DFT results

crystal & symmetry & theory & remark & energy of mixing from AlSiO3 and AlSiS3 in the P-31m structure [meV/atom] \\
\hline
Al2Si2S3O3 & P1 & HSE06 & doubtful: the cell and its end members may not have kept one structure & 119.1 \\